DFT results

Calculations on Ti4H5 [P-42m, tetragonal] with TPSS yield a density of states within about 0.2 eV of the Fermi level of 0.560 states/eV per atom.
Calculations on InAl3AsBi3 [Cm] (-2.4% biaxial strain in the (001) plane) with PBEsol yield a volume of 30.0 Å³/atom.
With PET-OMAD-S (machine-learned potential), we obtain for a sheet of HfS2 a mean in-plane Young's modulus of the sheet of 70.46 N/m.
Calculations on TiFe3O6 [R3, rhombohedral] with vdW-DF-cx (remark: doubtful: it includes the strain energy of another functional's geometry) yield an energy of formation of -1.94 eV/atom.